formula; space group; system; method; remark; ionization potential [eV]
monoclinic Ga₄AlAsSb₄(010) surface; Cm; 8.5 Å thick; r²SCAN; -; 4.91
rhombohedral HgGaSbTe(112̄0) surface; R3m; 6.6 Å thick; LDA; -; 5.11
monoclinic Ga₄Se₃S; Cm; 2D form, 1-layer; r2SCAN+D3(BJ); doubtful; 6.18
cotunnite lead chloride(001) surface; Pnma; 10.0 Å thick; TASK; -; 7.63
KScTi2O6; C2/c; (001) surface, 11.7 Å film; EV93; -; 5.49
BeCdHgS3; P3m1; (11-20) surface, 7.8 Å film; LDA; -; 6.09
SrCaNCl; R3m; (11-20) surface, 3.7 Å film; PBEsol; -; 2.58
Ge₈SeS₃Te₄; -; 2D form; rMS-RPBEl; doubtful; 4.06